With r²SCAN, we obtain for a neutral Nb vacancy (next to 2 Nb and 6 Ru) in Nb2Ru in P-3m1 (54-atom cell) a mean density of states in a window of roughly ±0.4 eV centred on EF of 0.560 states/eV per atom.
Calculations on an Au dopant on a Pt site (Au(Pt)) in YPtCuGa₂ in P4/nmm, #129 (1 out of 6) with GGA-PBEsol (remark: doubtful: it relaxed to a cell whose proportions differ from the given one's by over 8%) yield a mean density of states in a window of roughly ±0.4 eV centred on EF of 0.482 states/eV per atom.
With GAM, we obtain for KOsOCl₄ in P1̄, #2 a mean density of states in a window of roughly ±0.4 eV centred on EF of 0.511 states/eV per atom, a degree of spin polarisation around EF of -37.94 % and a maximum local spin moment of 0.619 Bohr magnetons.
Calculations on neutral O in an interstitial position (Oᵢ) in Pd₃In₂S₂ in R3̄m, #166 (28 atoms per supercell) with MS-B86bl yield a mean density of states in a window of roughly ±0.4 eV centred on EF of 0.380 states/eV per atom.
Calculations on a neutral Sn vacancy (next to 3 Au and 3 Cu) in AuCuIn2Sn4 in P3m1 (32-atom cell) with r²SCAN yield a mean density of states in a window of roughly ±0.4 eV centred on EF of 0.469 states/eV per atom.
With GGA-PBEsol, we obtain for neutral H in an interstitial position (Hᵢ) in ordered NbW₀.₅Mo₀.₅Si₄ in Cmm2, #35 (36 atoms per supercell) a mean density of states in a window of roughly ±0.4 eV centred on EF of 0.254 states/eV per atom.
With HSE, we obtain for delta-Sb₂Te a mean density of states in a window of roughly ±0.4 eV centred on EF of 0.098 states/eV per atom.
Calculations on neutral Bi on the Ba site (Bi(Ba)) in Ba₂Mg₄Sn₃Bi in P4̄m2, #115 (30 atoms per supercell) with BEEF-vdW (remark: doubtful) yield a mean density of states in a window of roughly ±0.4 eV centred on EF of 0.275 states/eV per atom.
With r²SCAN, we obtain for a neutral P monovacancy (V(P)) (site 1 of 4) in ordered Ta₀.₇₅Nb₀.₂₅P in Pmm2, #25 (32 atoms per supercell) a mean density of states in a window of roughly ±0.4 eV centred on EF of 0.275 states/eV per atom.
Calculations on neutral N in an interstitial position (Nᵢ) in Ir₅RhAl₆ in Cmmm, #65 (36 atoms per supercell) with optB88-vdW yield a mean density of states in a window of roughly ±0.4 eV centred on EF of 0.277 states/eV per atom.
Calculations on Ti₄CoPt₃Si₄ in Pm, #6 with r2SCAN+rVV10 yield a mean density of states in a window of roughly ±0.4 eV centred on EF of 0.523 states/eV per atom.
With HSE, we obtain for an Al dopant on a Ga site (Al(Ga)) in Sc₄Ru₂NiGa in R3̄m, #166 (1 out of 4) a mean density of states in a window of roughly ±0.4 eV centred on EF of 0.372 states/eV per atom.
With r²SCAN, we obtain for a neutral Y vacancy (next to 5 Co and 2 Zn) in Y4Co3Zn in Pmm2 (32-atom cell) a mean density of states in a window of roughly ±0.4 eV centred on EF of 0.835 states/eV per atom, a degree of spin polarisation around EF of -26.33 %, a net spin magnetisation per cell of 6.95 Bohr magnetons and a maximum local spin moment of 1.569 Bohr magnetons.
Calculations on Au substituting for Pd (site 2 of 2) in CaPd6In6 in Immm (16.7% Au) with r²SCAN yield a mean density of states in a window of roughly ±0.4 eV centred on EF of 0.466 states/eV per atom.
With HSE, we obtain for Ca₃Mg₂Au₃ in P6₃/mcm, #193 a mean density of states in a window of roughly ±0.4 eV centred on EF of 0.462 states/eV per atom.
Calculations on a Mg dopant on an Al site (Mg(Al)) in B2 NiAl (1 out of 16) with optB86b-vdW yield a mean density of states in a window of roughly ±0.4 eV centred on EF of 0.444 states/eV per atom.
Calculations on a Cl dopant on a Te site (Cl(Te)) in Ti₅Te₄ in I4/m, #87 (1 out of 12) with GGA-PBEsol yield a mean density of states in a window of roughly ±0.4 eV centred on EF of 0.790 states/eV per atom.
Calculations on a Te dopant on an As site (Te(As)) (site 1 of 2) in Sc₆P₂As₃Sb in P1̄, #2 (1 out of 9) with r²SCAN yield a mean density of states in a window of roughly ±0.4 eV centred on EF of 0.148 states/eV per atom.
Calculations on a Sb dopant on a W site (Sb(W)) in epsilon-Fe2N-type W₂C (1 out of 18) with GGA-PBEsol yield a mean density of states in a window of roughly ±0.4 eV centred on EF of 0.519 states/eV per atom.
With v2-sregTM, we obtain for PtPd₆Cu in P4/mmm, #123 a mean density of states in a window of roughly ±0.4 eV centred on EF of 1.456 states/eV per atom.
With GGA-PBEsol, we obtain for a Ga dopant on a Rh site (Ga(Rh)) in Rh₃Se₈ in R3̄, #148 (1 out of 9) a mean density of states in a window of roughly ±0.4 eV centred on EF of 0.352 states/eV per atom.
Calculations on a Ga dopant on an Al site (Ga(Al)) (site 2 of 4) in Hf₃NbAl₈ in Cm, #8 (1 out of 24) with OFR2 yield a mean density of states in a window of roughly ±0.4 eV centred on EF of 0.410 states/eV per atom.
With GGA-PBEsol, we obtain for a neutral La-on-Mg antisite in Mg3La3PdAu2 in P31m (54-atom cell) a mean density of states in a window of roughly ±0.4 eV centred on EF of 0.870 states/eV per atom.
With r²SCAN, we obtain for neutral H in an interstitial position (Hᵢ) in Zr₄N₃ in C2/m, #12 (42 atoms per supercell) a mean density of states in a window of roughly ±0.4 eV centred on EF of 0.359 states/eV per atom.
With HSE, we obtain for Ag substituting for Au in AuAl in Pnma (12.5% Ag) (remark: doubtful: the cells may differ in a second way, such as a distortion that only some of them made, so their differences needn't come from the stated change) a mean density of states in a window of roughly ±0.4 eV centred on EF of 0.191 states/eV per atom.
With WC, we obtain for Rh at a substitutional site (Rh(Ti)) (11-fold site) in Ti in P6/mmm, #191 (1 out of 36) a mean density of states in a window of roughly ±0.4 eV centred on EF of 1.240 states/eV per atom.
With TM, we obtain for neutral H in an interstitial position (Hᵢ) in Ti₆BP₂ in P6̄2m, #189 (27 atoms per supercell) a mean density of states in a window of roughly ±0.4 eV centred on EF of 0.469 states/eV per atom.
With HSE, we obtain for Au in C2/m, #12 a mean density of states in a window of roughly ±0.4 eV centred on EF of 0.239 states/eV per atom.
Calculations on ordered AgFeRh₄Al₁.₅Ga₀.₅ in I4/mmm, #139 with MS1 yield a mean density of states in a window of roughly ±0.4 eV centred on EF of 0.496 states/eV per atom, a degree of spin polarisation around EF of -7.68 % and a maximum local spin moment of 3.340 Bohr magnetons.
With r2SCAN+SOC, we obtain for ordered Pt₂Ge₀.₂Si₀.₈ in C2/m, #12 a mean density of states in a window of roughly ±0.4 eV centred on EF of 0.262 states/eV per atom.
With MS-B86bl, we obtain for Ta substituting for Zr in Zr2VFe3 in R-3m (1 in 8) (remark: doubtful) a mean density of states in a window of roughly ±0.4 eV centred on EF of 0.950 states/eV per atom, a degree of spin polarisation around EF of 0.17 %, a net spin magnetisation per cell of 13.54 Bohr magnetons and a maximum local spin moment of 1.972 Bohr magnetons.
With GGA-PBEsol, we obtain for a neutral vanadium monovacancy (v(V)) (site 3 of 3) in V₅Al₂C₃ in R3̄m, #166 (40 atoms per supercell) a mean density of states in a window of roughly ±0.4 eV centred on EF of 0.465 states/eV per atom.